Calculated properties

Calculations on the (100) surface of NaCo2Ga3 (space group Cmcm) with RPBE yield a DFT-RPBE adsorption energy E$_{ads}$ of N of 0.53 eV.

With r2SCAN, we obtain for Y3GeN2 (space group P63/mmc) a shear modulus μ of 82 GPa and an elastic modulus (E) of 203 GPa.